{"formula": "gaseous GaF2(CH3)", "xc": "rev-vdW-DF2//r2SCAN+rVV10", "remark": "only r2SCAN+rVV10 has a lab check's verdict", "energy of dimerization per dimer, negative for a bound dimer [eV]": -1.54}
{"formula": "dissociation of an isolated HfOI molecule into HfI and O⁻ upon capture of a free electron", "xc": "CCSD(T)//ωB97X-D3(BJ)", "remark": "not checked against measurements", "thermodynamic energy threshold E_thr at 0 K [eV]": 6.21}
{"formula": "InCl3 adsorbed on fluorinated bixbyite In2O3(111), with 10.1 F per nm²", "case": "coverage 0.56 per nm², intact", "xc": "r2SCAN+rVV10", "remark": "one of several forms of this termination; a bond of the surface opens", "surface deformation energy [eV]": 1.73, "deformation energy of the adsorbate [eV]": 0.99, "interaction energy of adsorbate and substrate frozen in their adsorbed geometries [eV]": -5.19, "nonlocal dispersion contribution to the adsorption energy [eV]": -0.43, "ΔE_ZPE on adsorption [eV]": 0.04, "top harmonic vibrational wavenumber of the adsorbate [cm-1]": 377}
{"formula": "In-site-doped InAs (F-43m) with 2.8×10²⁰ Zn atoms per cm³ (1.56% of that sublattice)", "case": "periodic doping, neutral charge state, lattice vectors held at pristine r2SCAN+rVV10 values, SOC off", "xc": "TASK on r2SCAN geometries", "remark": "not checked against measurements", "Fermi level position below the valence band maximum [eV]": 0.117, "distance of the Fermi level below the bottom of the conduction band [eV]": 0.787}
{"formula": "Cl segregant at the Ta-terminated Cu(111)/WC-type TaN(0001) coincidence interface", "case": "1 solute per 0.66 nm², 4:3 surface unit cell match, twist angle 30°, TaN strain -0.6% and -0.6%", "xc": "r2SCAN", "remark": "not checked against measurements; an idealized interface, with no sites tried inside the TaN; the host has moments that may be an artifact; the conductor would break within itself first", "E_seg^FS, solute from a bulk substitutional site in Cu to the TaN fracture surface (negative = binding) [eV]": -5.45}
{"formula": "α-cristobalite SiO₂(101) surface with 4.9 single silanol groups per nm²", "case": "O atom (in C7H12HfNO2; bonded to O and Hf) of the adsorbed product of the step O-Hf(C5H5)(NMe2)2* + H2O2 → O-Hf(C5H5)(NMe2)(OOH)* + HNMe2 (earlier: HfCp(NMe2)3 binds at O-H and loses NMe2 as HNMe2), at a coverage of 0.61/nm²", "xc": "r2SCAN on r2SCAN+rVV10 geometries", "remark": "the product may have lower forms", "net Bader charge of the oxygen atom in the ground state [e]": -0.57}
{"formula": "a-Ta₂O₅ (4.7 OH/nm²)", "case": "reaction [C4H9S]* + Hf(NMe2)4 → NMe2* + [C4H9S]Hf(NMe2)3 (Hf(NMe2)4 = tetrakis(dimethylamido)hafnium) at a full inhibitor layer of butanethiol (bound by BuSH + OH* → C4H9S* + H2O; 3.1 per nm²), less one molecule per cell,, supercell area 1.27 nm², p_gas = 10 Pa", "xc": "transition-state theory on ωB97M-V//r2SCAN+rVV10", "remark": "not checked against measurements; no saddle was found; one patch of a glass that a learned potential made; the products lie above the transition state; the slab has a lower form; with estimated vibrations", "log10 of the site-normalized net reaction rate in s⁻¹ at 150 °C, with competing channels neglected": 4.1, "log10 of the site-normalized net reaction rate in s⁻¹ at 250 °C, with competing channels neglected": 4.1, "log10 of the site-normalized net reaction rate in s⁻¹ at 350 °C, with competing channels neglected": 4.0}
{"formula": "vitreous Ta₃N₅", "case": "reaction Ta-N + H2O → Ta-OH + H-N of one molecule with one Ta-N bond, breaking one 1.93 Å bond picked so that both TS and product lie low in energy, where the target Ta has 6 bonds to N and the outgoing N has 2 to Ta meeting at 145°", "xc": "r2SCAN on r2SCAN+rVV10 geometries", "remark": "the same calculation in r2SCAN+rVV10 missed its lab check on reaction energies; a learned potential made the glass; other bonds change too; the search is unsure in glasses with a metal; the attacked bond doesn't fully break", "ΔE_rxn (vs. free molecule + empty glass, negative = favourable) [eV]": -1.29}
{"formula": "a-InGaZnO₄ (cooling rate 270 K/ps)", "case": "O atom (bonded to 2 In and 1 Zn at 1.92 to 2.14 Å), non-defective cell, melt-quench realization 1", "xc": "LAK on r2SCAN geometries", "remark": "such values missed their lab check; a learned potential made the glass", "¹⁷O QCC (C_Q) [MHz]": 4.78}
{"formula": "amorphous oxide with a metal composition of In:Ga:Zn = 2:3:1", "case": "hydroxyl's O at interstitial H (charge +1)", "xc": "r2SCAN ΔSCF", "remark": "a learned potential made the glass; some sites include a lasting rearrangement of the glass", "1σ spread of the O 1s core-level binding-energy shift over 8 sites [eV]": 0.36}
{"formula": "ZrN", "sg": "Fm-3m", "case": "free-standing 1.83 nm thick (100) film, 8 atomic layers", "xc": "PBEsol on rescaled r2SCAN geometries", "g(EF), electronic density of states per atom at the Fermi level [states/(eV atom)]": 0.307}
{"formula": "amorphous Si3N4 with 4.3 NH2 and 4.3 NH per nm²", "case": "reaction [C2H3O2]* + MoO2Cl2 → Cl* + [C2H3O2]MoO2Cl at a full inhibitor layer of acetic acid (bound by AcOH + NH2* → C2H3O2* + NH3; 4.3 per nm²), less one molecule per cell,, 1.16 nm² cell", "xc": "rev-vdW-DF2//r2SCAN+rVV10", "remark": "not checked against measurements; its edge-sharing tetrahedra may be unusually reactive; one patch of a glass that a learned potential made; the slab has a lower form", "adsorbed-product state energy with respect to the isolated reactants [eV]": 0.09, "reaction energy between isolated reactants and isolated products [eV]": 0.20}
{"formula": "single gas-phase pair of neutral H and Xe atoms", "case": "lowest state found, E(AB) − E(A) − E(B)", "xc": "scalar-relativistic LDA", "remark": "not checked against measurements", "interaction energy ΔE_int at 1.2 Å [eV]": 6.735, "interaction energy ΔE_int at 1.3 Å [eV]": 4.589, "interaction energy ΔE_int at 1.4 Å [eV]": 3.154, "interaction energy ΔE_int at 1.5 Å [eV]": 2.176, "interaction energy ΔE_int at 1.6 Å [eV]": 1.499, "interaction energy ΔE_int at 1.8 Å [eV]": 0.685}
{"formula": "Y/Nb co-doped tetragonal Hf₀.₅Zr₀.₅O₂ (P42/nmc) with 12.5% Y and 12.5% Nb on the cation sites", "case": "σ = 0, single SQS configuration, Hf₁₂Zr₁₂Y₄Nb₄O₆₄", "xc": "HSE06", "remark": "the same calculation in r2SCAN+rVV10 missed its lab check", "average low-frequency dielectric constant at constant strain": 36.5, "minimum principal value of the static relative permittivity tensor at fixed strain": 22.4, "intermediate principal clamped static permittivity ε^S": 41.7, "maximum principal value of the clamped static dielectric tensor (constant strain)": 45.3}
{"formula": "SiBr₄ on fluorinated α-Al₂O₃(0001), bridging F density 15.3 × 10¹⁴ cm⁻²", "case": "molecularly adsorbed at 0.73 per nm²", "xc": "r2SCAN+rVV10", "remark": "not checked against measurements", "energy of adsorption, negative when adsorption is favorable [eV]": -0.37}
{"formula": "gaseous tris(diethylamido)gallium (Ga(NEt2)3)", "case": "Ga atom (bonded to 3 N), isolated gas-phase molecule", "xc": "PBEsol ΔSCF on r2SCAN+rVV10 geometries", "remark": "its lab check passed, but lacked some of these elements; its calibration, in a metal, may not carry over", "Ga 2p3/2 binding energy (referenced to the vacuum level, calibrated to one measured line) [eV]": 1122.28}
{"formula": "(111) surface of iridium with 25% of its fcc hollows occupied by oxygen in a 2×2 superstructure", "case": "surface Ir atom (bonded to O and 9 Ir, and to Ru of the adsorbate; 1.1 Å below the adsorbate-free surface's top heavy atom; one of 3 alike) beside the adsorbed product of the step RuCp2 → Ru(C5H5)* + C5H5*, at a coverage of 0.98/nm²", "xc": "PBEsol ΔSCF on r2SCAN+rVV10 geometries", "remark": "its lab check passed, but had no case like this; the product may have lower forms", "EB(Ir 4f7/2) (EF = 0, calibrated to one experimental line) [eV]": 60.85, "XPS chemical shift of Ir 4f7/2 from the substrate component [eV]": 0.04}
{"formula": "Rh_3 adsorbed on NH-for-N substituted TiN(111) (the next N layer fully replaced by NH)", "xc": "r2SCAN+rVV10", "remark": "an idealized termination; this method missed its lab check; reactions weren't searched for, so a lower one may exist", "energy of the surface-bond-breaking configuration relative to the lowest-energy intact configuration [eV]": -1.13}
{"formula": "V_Si near the SiO₂/Si(001) interface, model 3", "case": "0.6 Å on the Si side of interface 2, site with 2 O and 2 Si bonded neighbours", "xc": "r2SCAN", "remark": "one site in one model; one charge is only metastable; includes a wider rearrangement of the stack; not converged with the cell's size; the same calculation in HSE06 missed its lab check", "(+2/+1) charge transition level above the Si VBM [eV]": -1.44, "(+1/0) charge transition level above the Si VBM [eV]": -0.06, "(0/-1) charge transition level above the Si VBM [eV]": 1.50, "(0/-2) charge transition level above the Si VBM [eV]": 1.13}
{"formula": "clean (110) surface of molybdenum", "case": "band of the scissor of CH2 bonded to C and S (one mode per cell) at the reacting site after the step EtSH → SEt* + H* (EtSH dissociates at a bond to H), cell covering 1.1 square nanometres", "xc": "r2SCAN+rVV10", "remark": "not checked against measurements; the product may have lower forms", "IR intensity per cell from the dynamic dipole normal to the surface [km/mol]": 0.6}
{"formula": "amorphous oxide with a metal composition of In:Ga:Zn = 1:3:2", "case": "O atom (neighbours In at 2.11 Å (which has 5 O), Ga at 2.12 Å (5 O), Zn at 2.18 Å (5 O), In at 2.24 Å (3 O); 2.36 Å from the defect) at an O vacancy holding one H (charge -1; as H on metal; the missing O was bonded to 2 In, 1 Ga and 1 Zn; nearest metals In at 2.0 Å, In at 2.2 Å, Ga at 2.2 Å, Zn at 2.3 Å and Ga at 3.5 Å)", "xc": "LAK ΔSCF on r2SCAN geometries", "remark": "not checked against measurements; a learned potential made the glass; metals trap two of the electrons, and in HSE06 such forms are almost never as stable as charge +1; without the cell's charged background, about 0.2 eV higher per unit of positive charge", "O 1s BE shift vs. mean O BE of the defect-free film [eV]": -1.11}
{"formula": "single gas-phase pair of neutral Al and Cd atoms", "case": "lowest state found, E(AB) − E(A) − E(B)", "xc": "scalar-relativistic PBE0", "remark": "not checked against measurements", "interaction energy ΔE_int at 0.2 Å [eV]": 11137.0, "interaction energy ΔE_int at 0.25 Å [eV]": 6843.3, "interaction energy ΔE_int at 0.3 Å [eV]": 4525.6, "interaction energy ΔE_int at 0.35 Å [eV]": 3157.0, "interaction energy ΔE_int at 0.4 Å [eV]": 2240.7, "interaction energy ΔE_int at 0.45 Å [eV]": 1608.2}
{"formula": "a-InGaO (In:Ga = 1:1)", "case": "O atom (bonded to 3 In and 1 Ga; 2.54 Å from the defect) at interstitial H (charge -1; as a hydroxyl; nearest metals In at 2.6 Å, In at 2.7 Å, Ga at 2.8 Å, In at 2.8 Å and In at 3.0 Å)", "xc": "r2SCAN", "remark": "not checked against measurements; a learned potential made the glass; the structure isn't a minimum in HSE06; metals trap two of the electrons, and in HSE06 such forms are almost never as stable as charge +1; includes a lasting rearrangement of the glass; without the cell's charged background, about 0.2 eV higher per unit of positive charge; with the core hole its sign may differ", "initial-state contribution to the O 1s binding energy shift from the average over O atoms in the defect-free film [eV]": -0.19, "O 1s binding energy shift in the initial-state approximation, relative to the same atom without the defect [eV]": -0.20}
{"formula": "bare W(100) slab", "case": "one impact of a neutral 8 eV He atom, target at 0 K, bombarded at normal incidence, line of incidence 1.45 Å from W in the surface plane and 1.35 Å from W 1.5 Å beneath it, depth zero at the highest host atom, negative on the vacuum side", "xc": "r2SCAN molecular dynamics", "remark": "one trajectory, not a mean", "potential energy gained by the system at time 18.9 fs [eV]": 4.31, "potential energy gained by the system at time 24.3 fs [eV]": 5.80, "potential energy gained by the system at time 56.8 fs [eV]": 6.43, "potential energy gained by the system at time 87.4 fs [eV]": 4.22, "potential energy gained by the system at time 102.3 fs [eV]": 3.04, "potential energy gained by the system at time 111.4 fs [eV]": 2.81}